DFT results

1. rutile titanium dioxide (space group P4_2/mnm, No. 136), Ga at the Ti position (GaTi): HSE (remark: sensitive to the host's soft mode) donor level (0/+) above E_v 0.26 eV, donor ionization energy (0/+) 3.12 eV, acceptor ionization energy (-/0) 0.29 eV, acceptor level (-/0) below E_c 3.09 eV
2. lutetium pyrogermanate (space group P-1, No. 2), O monovacancy (VO), on the 2i (0.04, 0.9, 0.64) site: r2SCAN with HSE06 band edges (remark: further charges may be stable) transition level (0/2+) above E_v 3.22 eV, transition level (0/2+) below E_c 2.09 eV
3. BiGaIn2S6 (space group P2_1/m, No. 11), Bi monovacancy (VBi): HSE (remark: further charges may be stable) transition level (+/3+) above E_v 0.34 eV, transition level (+/3+) below E_c 2.38 eV, transition level (-/+) above E_v 1.51 eV, transition level (-/+) below E_c 1.21 eV, transition level (3-/-) above E_v 1.51 eV, transition level (3-/-) below E_c 1.21 eV
4. Ba3O9Te2 (space group P6_3/mmc, No. 194), As at the Te position (AsTe): r2SCAN with HSE06 band edges acceptor ionization energy (-/0) 1.55 eV, acceptor level (-/0) below E_c 2.95 eV